With PET-OMat-S (machine-learned potential), we obtain for rhombohedral Ge<sub>2</sub>N<sub>4</sub>Sn (R3m) an enthalpy of formation of 0.1 eV atom⁻¹.
With GGA-PBEsol, we obtain for SnSi6C7 (R3m) (+3% biaxial strain in the (0001) plane, other dimensions held) an electron band mass of 0.39 m_0.